First-principles data

Within GGA-PBEsol, the band of the Si-H stretch of SiH bonded to Ge and two Si (one mode per cell) at the reacting site after the step SiH2Cl2(g) → SiHCl2* + H* (at the two atoms of one dimer (bare Si and bare Ge)) on (2×1) reconstruction of clean Si(001) (lateral cell size 2.4 nm²) (remark: the product may have lower forms) is found to have an avg. bond length (stretching bonds) of 1.507 Å.